DFT results

1. rhombohedral UHI2 (R3m): r²SCAN+rVV10 valence-band separation E<sub>v1</sub> − E<sub>v2</sub> within the VBM spin channel 0.00 eV
2. tetragonal Fe<sub>2</sub>YAs<sub>2</sub> (I4/mmm): r2SCAN Y 4d PDOS at E<sub>F</sub> (states/eV/Y atom) 0.41, Fe 3d PDOS at E<sub>F</sub> (states/eV/Fe atom) 0.38, As 4s PDOS at E<sub>F</sub> (states/eV/As atom) 0.012, As 4p PDOS at E<sub>F</sub> (states/eV/As atom) 0.10
3. YZrS3 (Pnma): r2SCAN bulk modulus B 95 GPa
4. monoclinic WLuSr<sub>2</sub>O<sub>6</sub> (C2/m): HSE06 calculated direct band gap 1.29 eV